Calculated properties

When BaIn2O4 (R-3m) (+3.6% [1-100]/[11-20] shear strain) is calculated with rev-vdW-DF2 (remark: doubtful), the m_h* (harmonic average over directions) is 2.660 m_0.
We ran GGA-PBEsol on Ga3Al2P4As (R3m) and found that its m_h* (harmonic average over directions) is 0.234 m_0.
When C6Cl4S4 (P2_1/c) is calculated with r2SCAN+D3(BJ), the m_h* (harmonic average over directions) is 2.975 m_0.
When BaSr2Ca3O6 (C2) is calculated with r2SCAN+rVV10, the m_h* (harmonic average over directions) is 2.257 m_0.
We ran rVV10 on CS14 (R-3m) (at a pressure of 6 GPa) and found that its m_h* (harmonic average over directions) is 1.480 m_0.
When C7H4Cl2O (P2_1) ((001)-plane biaxial strain: -3%) is calculated with HSE06+D3 (remark: doubtful), the m_h* (harmonic average over directions) is 2.460 m_0.
We ran r2SCAN meta-GGA on ferroelectric orthorhombic ZrO2 (+3% [010]/[100] shear strain) and found that its m_h* (harmonic average over directions) is 2.052 m_0, its strain energy per atom is 3.923 meV/atom and its shearing stress (τ) is 3.659 GPa.
We ran r2SCAN+D3(BJ) on C8H6N2S6 (P2_1/c) (at a pressure of 2 GPa) and found that its m_h* (harmonic average over directions) is 0.897 m_0.
We ran GGA-PBEsol on GaAl6BN8 (P3m1) and found that its m_h* (harmonic average over directions) is 0.736 m_0, its G_H is 91.51 GPa, its Hill-averaged Young's modulus is 239.4 GPa, its elastic stiffness constant C11 is 322.3 GPa and its elastic stiffness constant C12 is 188.2 GPa.
We ran r2SCAN meta-GGA on MgCu2SiSSe3 (Cm) (+0.8% biaxial strain in the (001) plane) and found that its m_h* (harmonic average over directions) is 0.517 m_0, its strain energy per atom is 0.699 meV/atom and its mean in-plane stress (negative in compression) is 0.657 GPa.
When TiSi2O6 (C2) (+1.8% shear strain between [001] and [010]) is calculated with rSCAN, the m_h* (harmonic average over directions) is 2.651 m_0.
When BaOsGeO6 (P312) is calculated with r2SCAN meta-GGA (remark: doubtful: the gap is so narrow that the bands may be inverted), the m_h* (harmonic average over directions) is 1.594 m_0.